{"compound": "(0 0 1) ScZrTe surface", "space_group": "P4/nmm, No. 129", "system": "t_film = 7.9 Å", "method": "mBEEF", "remark": "doubtful: it includes the strain energy of another functional's geometry", "γ_surf [J m-2]": 1.1}